Calculated properties

hydroxylated monoclinic HfO2(-111), with 2.3 terminal OH and 2.3 bridging OH per nm², after adding 6.1 HF per nm², one impact of a neutral 25 eV Ar atom, incident along the normal, aimed at a point 0.1 Å from the highest Hf atom, on a line that passes 1.56 Å from H 0.9 Å above the top and 1.62 Å from H 0.8 Å above the top, slab at 0 K, at the moment of the greatest force on the projectile by r2SCAN+rVV10 on r2SCAN geometries (remark: not checked against measurements; one trajectory, not a mean) => system potential energy measured from that of the unperturbed target and the free projectile 9.11 eV
α-quartz SiO2(0001) with 9.7 geminal silanols per nm² after 9.7 OH per nm² were exchanged for F, one impact of a neutral 50 eV Ar atom, incident along the normal, on a line that passes 1.19 Å from F 1.3 Å above the top and 1.39 Å from Si at the top, slab at 0 K, at the moment of the greatest force on the projectile by r2SCAN+rVV10 on r2SCAN geometries (remark: not checked against measurements; one trajectory, not a mean) => system potential energy measured from that of the unperturbed target and the free projectile 23.39 eV